Simulation summary

compound & symmetry & theory & result \\
\hline
K$_{2}$Pa$_{2}$O$_{5}$F$_{2}$ & I4/mmm, no. 139 & r2SCAN shifted to the HSE06 gap + SOC & long-wavelength index of refraction 1.73; high-frequency relative permittivity 3.01; real part of the complex refractive index at 589 nm 1.76; double refraction at long wavelengths 0.076; double refraction for 589 nm light 0.083; Abbe number V$_{d}$ 37 \\
Ba$_{6}$Ge$_{2}$O & P2$_{1}$/c, no. 14 & r2SCAN shifted to the HSE06 gap & long-wavelength index of refraction 4.08; high-frequency relative permittivity 16.6; real part of the complex refractive index at 589 nm 2.90; double refraction at long wavelengths 0.260; double refraction for 589 nm light 0.244; direct absorption onset at α = 1 μm⁻¹ 0.58 eV \\
YCuSnSe3 & P21/m & r2SCAN shifted to the HSE06 gap & long-wavelength index of refraction 2.96; high-frequency relative permittivity 8.78; real part of the complex refractive index at 589 nm 3.37; double refraction at long wavelengths 0.061; double refraction for 589 nm light 0.089; direct absorption onset at α = 1 μm⁻¹ 2.36 eV \\
CaB6O10 & P21/c & r2SCAN shifted to the HSE06 gap & long-wavelength index of refraction 1.59; high-frequency relative permittivity 2.51; real part of the complex refractive index at 589 nm 1.60; double refraction at long wavelengths 0.036; double refraction for 589 nm light 0.037; Abbe number V$_{d}$ 84 \\